Computed values

Within r2SCAN+rVV10, Ga2Te5 (space group C2/m) is found to have an avg. Bader vol. (Ga) of 17.5 Å3 and an avg. Bader vol. (Te) of 37.8 Å3. FNTl (space group P2₁/c, No. 14) was studied in r2SCAN+rVV10, where its avg. Bader vol. (Tl) equals 30.7 Å3, its avg. Bader vol. (N) equals 19.3 Å3 and its avg. Bader vol. (F) equals 14.3 Å3. ZrTa₂Mn₉ intermetallic (space group R-3m, No. 166) was studied in r2SCAN, where its avg. Bader vol. (Zr) equals 15.1 Å3, its avg. Bader vol. (Ta) equals 17.1 Å3 and its avg. Bader vol. (Mn) equals 14.0 Å3. Sc₂O₃ (scandium oxide) (space group R-3, No. 148) was studied in r2SCAN, where its avg. Bader vol. (Sc) equals 8.7 Å3 and its avg. Bader vol. (O) equals 14.7 Å3. NbV₂Ga₂ intermetallic (space group C2/m, No. 12) was studied in r2SCAN, where its avg. Bader vol. (Nb) equals 16.2 Å3, its avg. Bader vol. (V) equals 12.3 Å3 and its avg. Bader vol. (Ga) equals 16.8 Å3. Within r2SCAN, La2Mg4FePt (space group Amm2) is found to have an avg. Bader vol. (La) of 27.1 Å3, an avg. Bader vol. (Mg) of 12.5 Å3, an avg. Bader vol. (Fe) of 41.6 Å3 and an avg. Bader vol. (Pt) of 43.2 Å3. Within r2SCAN, LaScAu₂Ga₂ intermetallic (space group P-3m1, No. 164) is found to have an avg. Bader vol. (La) of 23.2 Å3, an avg. Bader vol. (Sc) of 11.0 Å3, an avg. Bader vol. (Au) of 27.6 Å3 and an avg. Bader vol. (Ga) of 18.4 Å3. Within r2SCAN, NaSrMg₂F₇ (sodium strontium magnesium fluoride) (space group Imma, No. 74) is found to have an avg. Bader vol. (Na) of 8.6 Å3, an avg. Bader vol. (Sr) of 16.1 Å3, an avg. Bader vol. (Mg) of 4.5 Å3 and an avg. Bader vol. (F) of 15.3 Å3.